First-principles data

According to r2SCAN + one-dimensional multiphonon theory with HSE06 coupling, a N atom occupying an O lattice site next to a vacancy on the O sublattice (N_O–V_O) in beta-gallium oxide (on the O site with 3 Ga neighbours at a mean 1.91 Å and the O site with 4 Ga neighbours at a mean 2.01 Å, net spin 0 μB at charge +1 and 1 μB at charge 0, in a metastable form at charge +1) (remark: one charge is never the lowest (negative U); one vibration describes it poorly; from an extrapolated curve; other routes probably dominate; such values missed their lab check badly, and real capture can be far faster) has a σn(T = 300 K) for direct multiphonon capture of an electron at a defect of charge +1 of 2e-19 cm².

According to HISS + one-dimensional multiphonon theory with HSE06 coupling, a Mo atom occupying a Ti lattice site (Mo_Ti) in tetragonal strontium titanate (net spin 1 μB at charge +1 and 2 μB at charge 0) (remark: depends on the cell's size; may include a distortion of the host itself; from an extrapolated curve; other routes probably dominate; such values missed their lab check badly, and real capture can be far faster) has a direct nonradiative multiphonon hole capture cross section at T = 300 K, initial charge state 0 of 6e-23 cm².

At the HSE06 + one-dimensional multiphonon theory level, a Tc atom occupying a Ge lattice site (Tc_Ge) in rutile germanium dioxide (net spin 3 μB at charge 0 and 2 μB at charge -1) (remark: depends on where the coupling is taken; such values missed their lab check badly, and real capture can be far faster) shows a σn(T = 300 K) for direct multiphonon capture of an electron at a defect of charge 0 of 5.2e-18 cm², a σn(T = 150 K) for direct multiphonon capture of an electron at a defect of charge 0 of 6.4e-18 cm², a σn(T = 450 K) for direct multiphonon capture of an electron at a defect of charge 0 of 5.2e-18 cm², a nonradiative electron capture coefficient at 300 K, direct multiphonon emission, for a center initially in charge state 0 of 1.2e-10 cm³/s and an Eσ for electron capture near 300 K, initial charge state q = 0 of 0.00 eV.

According to HSE06 + one-dimensional multiphonon theory, a Mg atom occupying a Zn lattice site next to a vacancy on the In sublattice (Mg_Zn–V_In) in InGaZnO4 (IGZO) (P2/m, no. 10) (with its cations ordered, on the In site with 6 O neighbours at a mean 2.19 Å, net spin 2 μB at charge -1 and 1 μB at charge -2) (remark: the same atoms are lower as another defect; the carrier changes its orbital on the way; from an extrapolated curve; near or past the s-wave limit, so it only shows fast capture; such values missed their lab check badly, and real capture can be far faster) has a direct nonradiative multiphonon hole capture cross section at T = 300 K, initial charge state -2 of 1.7e-13 cm², a direct nonradiative multiphonon hole capture cross section at T = 150 K, initial charge state -2 of 3.2e-13 cm², a direct nonradiative multiphonon hole capture cross section at T = 450 K, initial charge state -2 of 1.1e-13 cm², a hole capture coefficient Cp at 300 K by direct multiphonon capture, initial charge state -2 of 1.4e-06 cm³/s and a local Arrhenius activation energy of the cross-section for capturing a hole at charge -2, near 300 K of -0.02 eV.

According to HISS + one-dimensional multiphonon theory with HSE06 coupling, substitutional C next to substitutional S (C_Si–S_Si) in diamond cubic silicon (Fd-3m, no. 227) (net spin 1 μB at charge +1 and 0 μB at charge 0) (remark: other routes probably dominate; such values missed their lab check badly, and real capture can be far faster) has a σn(T = 300 K) for direct multiphonon capture of an electron at a defect of charge +1 of 7.4e-19 cm².

At the DD-r2SCAN + one-dimensional multiphonon theory with HSE06 coupling level, a Be atom occupying a B lattice site (Be_B) in h-boron nitride (net spin 1 μB at charge 0 and 0 μB at charge -1) (remark: from an extrapolated curve; near or past the s-wave limit, so it only shows fast capture; such values missed their lab check badly, and real capture can be far faster) shows a direct nonradiative multiphonon hole capture cross section at T = 300 K, initial charge state -1 of 3e-14 cm².

According to HISS + one-dimensional multiphonon theory with HSE06 coupling, a Mg atom occupying a Ga lattice site next to a vacancy on the N sublattice (Mg_Ga–V_N) in wurtzite gallium nitride (P6_3mc, no. 186) (net spin 0 μB at charge +2 and 1 μB at charge +1) (remark: one charge is never the lowest (negative U); such values missed their lab check badly, and real capture can be far faster) has a direct nonradiative multiphonon hole capture cross section at T = 300 K, initial charge state +1 of 5.1e-18 cm².

At the r2SCAN + one-dimensional multiphonon theory with HSE06 coupling level, an As atom occupying a Si lattice site next to a P atom occupying a C lattice site (As_Si–P_C) in 4H-silicon carbide (P6_3mc, no. 186) (on the hexagonal site of C and the quasi-cubic site of Si, net spin 1 μB at charge +1 and 0 μB at charge 0) (remark: one charge is never the lowest (negative U); the same atoms are lower as another defect; from an extrapolated curve; near or past the s-wave limit, so it only shows fast capture; such values missed their lab check badly, and real capture can be far faster) shows a σn(T = 300 K) for direct multiphonon capture of an electron at a defect of charge +1 of 2.8e-13 cm².

According to HISS + one-dimensional multiphonon theory with HSE06 coupling, an O atom occupying a N lattice site (O_N) in wurtzite aluminum nitride (P6_3mc, no. 186) (net spin 0 μB at charge +1 and 1 μB at charge 0) (remark: one charge is never the lowest (negative U); from an extrapolated curve; near or past the s-wave limit, so it only shows fast capture; such values missed their lab check badly, and real capture can be far faster) has a σn(T = 300 K) for direct multiphonon capture of an electron at a defect of charge +1 of 1.2e-13 cm².

At the DD-r2SCAN + one-dimensional multiphonon theory with HSE06 coupling level, an Os atom occupying a Ga lattice site (Os_Ga) in zinc-blende gallium phosphide (net spin 1 μB at charge 0 and 2 μB at charge -1) (remark: the spin is unsure; from an extrapolated curve; other routes probably dominate; such values missed their lab check badly, and real capture can be far faster) shows a σn(T = 300 K) for direct multiphonon capture of an electron at a defect of charge 0 of 1.8e-22 cm².

According to HSE06 + one-dimensional multiphonon theory, a Cr atom occupying a B lattice site (Cr_B) in cubic boron arsenide (net spin 2 μB at charge +1 and 3 μB at charge 0) (remark: may be a broken-symmetry spin state; from an extrapolated curve; such values missed their lab check badly, and real capture can be far faster) has a direct nonradiative multiphonon hole capture cross section at T = 300 K, initial charge state 0 of 1.8e-14 cm², a direct nonradiative multiphonon hole capture cross section at T = 150 K, initial charge state 0 of 2e-14 cm², a direct nonradiative multiphonon hole capture cross section at T = 450 K, initial charge state 0 of 1.5e-14 cm², a hole capture coefficient Cp at 300 K by direct multiphonon capture, initial charge state 0 of 3.1e-07 cm³/s and a local Arrhenius activation energy of the cross-section for capturing a hole at charge 0, near 300 K of -0.01 eV.

At the HISS + one-dimensional multiphonon theory with HSE06 coupling level, a C atom occupying a Si lattice site next to a C atom occupying a Si lattice site (C_Si–C_Si) in β-silicon nitride (P6_3/m, no. 176) (net spin 0 μB at charge 0 and 1 μB at charge -1, in a metastable form at charge -1) (remark: one charge is never the lowest (negative U); the pair isn't bound at some charges; such values missed their lab check badly, and real capture can be far faster) shows a σn(T = 300 K) for direct multiphonon capture of an electron at a defect of charge 0 of 6.5e-21 cm².

At the DD-r2SCAN + one-dimensional multiphonon theory with HSE06 coupling level, a P atom occupying a Si lattice site next to a vacancy on the Ge sublattice (P_Si–V_Ge) in zinc-blende SiGe (F-43m, no. 216) (an ordered alloy, net spin 0 μB at charge -1 and 1 μB at charge -2) (remark: the same atoms are lower as another defect; such values missed their lab check badly, and real capture can be far faster) shows a σn(T = 300 K) for direct multiphonon capture of an electron at a defect of charge -1 of 2.3e-16 cm².

At the DD-r2SCAN + one-dimensional multiphonon theory with HSE06 coupling level, Mg on Si's site next to interstitial Li in alpha-quartz SiO2 (P3221) (net spin 2 μB at charge +1 and 1 μB at charge 0) (remark: the spin is unsure; from an extrapolated curve; such values missed their lab check badly, and real capture can be far faster) shows a direct nonradiative multiphonon hole capture cross section at T = 300 K, initial charge state 0 of 7e-18 cm².

According to HISS + one-dimensional multiphonon theory with HSE06 coupling, a vacancy of Sc in cubic Sc2O3 (Ia-3) (on the Sc site with 6 O neighbours at a mean 2.12 Å, net spin 0 μB at charge -1 and 1 μB at charge -2, in a metastable form at charge -2) (remark: one charge is never the lowest (negative U); a lower electronic state was found; the carrier changes its orbital on the way; one vibration describes it poorly; from an extrapolated curve; such values missed their lab check badly, and real capture can be far faster) has a σn(T = 300 K) for direct multiphonon capture of an electron at a defect of charge -1 of 4.8e-20 cm².

According to DD-r2SCAN + one-dimensional multiphonon theory with HSE06 coupling, C on O's site in monoclinic ZrO2 (P21/c) (on the O site with 3 Zr neighbours at a mean 2.09 Å, net spin 2 μB at charge +2 and 1 μB at charge +1, in a metastable form at charge +1) (remark: one charge is never the lowest (negative U); the spin is unsure; from an extrapolated curve; other routes probably dominate; such values missed their lab check badly, and real capture can be far faster) has a σn(T = 300 K) for direct multiphonon capture of an electron at a defect of charge +2 of 1e-19 cm².

According to r2SCAN + one-dimensional multiphonon theory with HSE06 coupling, a vacancy on the Ti sublattice (V_Ti) in rutile (titanium dioxide) (net spin 2 μB at charge 0 and 1 μB at charge -1) (remark: one charge is never the lowest (negative U); one vibration describes it poorly; depends on the cell's size; the host also self-traps holes; from an extrapolated curve; other routes probably dominate; such values missed their lab check badly, and real capture can be far faster) has a direct nonradiative multiphonon hole capture cross section at T = 300 K, initial charge state -1 of 3.7e-16 cm².

At the HSE06 + one-dimensional multiphonon theory level, a Fe atom occupying an Y lattice site (Fe_Y) in bixbyite yttrium oxide (on the Y site with 6 O neighbours at a mean 2.28 Å, net spin 4 μB at charge -1 and 3 μB at charge -2, in a metastable form at charge -1) (remark: a real capture probably passes through an excited state; such values missed their lab check badly, and real capture can be far faster) shows a σn(T = 300 K) for direct multiphonon capture of an electron at a defect of charge -1 of 1.8e-19 cm², a σn(T = 150 K) for direct multiphonon capture of an electron at a defect of charge -1 of 4e-21 cm², a σn(T = 450 K) for direct multiphonon capture of an electron at a defect of charge -1 of 9.5e-19 cm², a nonradiative electron capture coefficient at 300 K, direct multiphonon emission, for a center initially in charge state -1 of 2.9e-12 cm³/s and an Eσ for electron capture near 300 K, initial charge state q = -1 of 0.12 eV.

According to HISS + one-dimensional multiphonon theory with HSE06 coupling, a vanadium atom occupying an Al lattice site in zinc-blende aluminum arsenide (F-43m, no. 216) (net spin 2 μB at charge 0 and 3 μB at charge -1) (remark: from an extrapolated curve; such values missed their lab check badly, and real capture can be far faster) has a σn(T = 300 K) for direct multiphonon capture of an electron at a defect of charge 0 of 2.3e-18 cm².

At the DD-r2SCAN + one-dimensional multiphonon theory with HSE06 coupling level, an Os atom occupying a Cd lattice site (Os_Cd) in zinc-blende cadmium telluride (F-43m, no. 216) (net spin 0 μB at charge +2 and 1 μB at charge +1) (remark: such values missed their lab check badly, and real capture can be far faster) shows a direct nonradiative multiphonon hole capture cross section at T = 300 K, initial charge state +1 of 7.9e-17 cm².

At the r2SCAN + one-dimensional multiphonon theory with HSE06 coupling level, a La atom occupying an Al lattice site (La_Al) in alpha-alumina (net spin 2 μB at charge +2 and 1 μB at charge +1) (remark: the carrier changes its orbital on the way; one charge would lose its carrier to a band; such values missed their lab check badly, and real capture can be far faster) shows a direct nonradiative multiphonon hole capture cross section at T = 300 K, initial charge state +1 of 9.3e-21 cm².

According to DD-r2SCAN + one-dimensional multiphonon theory with HSE06 coupling, C on O's site in hexagonal La2O3 (P-3m1) (net spin 1 μB at charge -1 and 0 μB at charge -2) (remark: other routes probably dominate; depends on where the coupling is taken; such values missed their lab check badly, and real capture can be far faster) has a σn(T = 300 K) for direct multiphonon capture of an electron at a defect of charge -1 of 1e-23 cm².

According to HSE06 + one-dimensional multiphonon theory, a Ge atom occupying a Zn lattice site (Ge_Zn) in zinc-blende ZnS (net spin 1 μB at charge +1 and 0 μB at charge 0) (remark: from an extrapolated curve; other routes probably dominate; such values missed their lab check badly, and real capture can be far faster) has a σn(T = 300 K) for direct multiphonon capture of an electron at a defect of charge +1 of 7.2e-18 cm², a σn(T = 150 K) for direct multiphonon capture of an electron at a defect of charge +1 of 4.2e-19 cm², a σn(T = 450 K) for direct multiphonon capture of an electron at a defect of charge +1 of 6.1e-17 cm², a nonradiative electron capture coefficient at 300 K, direct multiphonon emission, for a center initially in charge state +1 of 1.9e-10 cm³/s and an Eσ for electron capture near 300 K, initial charge state q = +1 of 0.13 eV.

At the DD-r2SCAN + one-dimensional multiphonon theory with HSE06 coupling level, a Sc atom occupying a Hf lattice site (Sc_Hf) in HfZrO4 (HZO) (Pc, no. 7) (net spin 1 μB at charge 0 and 0 μB at charge -1) (remark: the same atoms are lower as another defect; the host also self-traps holes; from an extrapolated curve; near or past the s-wave limit, so it only shows fast capture; such values missed their lab check badly, and real capture can be far faster) shows a direct nonradiative multiphonon hole capture cross section at T = 300 K, initial charge state -1 of 4.7e-13 cm².

According to HSE06 + one-dimensional multiphonon theory, Au on Mg's site in MgO (Fm-3m) (net spin 1 μB at charge +2 and 2 μB at charge +1) (remark: the spin is unsure; other routes probably dominate; such values missed their lab check badly, and real capture can be far faster) has a direct nonradiative multiphonon hole capture cross section at T = 300 K, initial charge state +1 of 5e-22 cm², a direct nonradiative multiphonon hole capture cross section at T = 150 K, initial charge state +1 of 7.2e-23 cm², a direct nonradiative multiphonon hole capture cross section at T = 450 K, initial charge state +1 of 1.1e-21 cm², a hole capture coefficient Cp at 300 K by direct multiphonon capture, initial charge state +1 of 3.9e-15 cm³/s and a local Arrhenius activation energy of the cross-section for capturing a hole at charge +1, near 300 K of 0.06 eV.

According to DD-r2SCAN + one-dimensional multiphonon theory with HSE06 coupling, a C atom occupying an O lattice site (C_O) in rutile tin dioxide (net spin 0 μB at charge 0 and 1 μB at charge -1) (remark: one charge is never the lowest (negative U); a lower electronic state was found; other routes probably dominate; such values missed their lab check badly, and real capture can be far faster) has a σn(T = 300 K) for direct multiphonon capture of an electron at a defect of charge 0 of 3.7e-20 cm² and a direct nonradiative multiphonon hole capture cross section at T = 300 K, initial charge state -1 of 1.4e-21 cm².

According to r2SCAN + one-dimensional multiphonon theory with HSE06 coupling, a Te atom occupying an O lattice site (Te_O) in bixbyite indium oxide (Ia-3, no. 206) (net spin 0 μB at charge +6 and 1 μB at charge +5, in a metastable form at charge +6) (remark: it has rearranged away from the named sites; a lower state was found; one charge is never the lowest (negative U); an unsure charge correction; one vibration describes it poorly; from an extrapolated curve; other routes probably dominate; such values missed their lab check badly, and real capture can be far faster) has a σn(T = 300 K) for direct multiphonon capture of an electron at a defect of charge +6 of 7e-15 cm².

According to HSE06 + one-dimensional multiphonon theory, substitutional Y (Y_C) in cubic diamond (carbon) (net spin 1 μB at charge +2 and 0 μB at charge +1) (remark: may be a broken-symmetry spin state; the spin is unsure; the carrier changes its orbital on the way; from an extrapolated curve; depends on where the coupling is taken; such values missed their lab check badly, and real capture can be far faster) has a direct nonradiative multiphonon hole capture cross section at T = 300 K, initial charge state +1 of 3.8e-18 cm², a direct nonradiative multiphonon hole capture cross section at T = 150 K, initial charge state +1 of 4.3e-19 cm², a direct nonradiative multiphonon hole capture cross section at T = 450 K, initial charge state +1 of 9.5e-18 cm², a hole capture coefficient Cp at 300 K by direct multiphonon capture, initial charge state +1 of 5.7e-11 cm³/s and a local Arrhenius activation energy of the cross-section for capturing a hole at charge +1, near 300 K of 0.07 eV.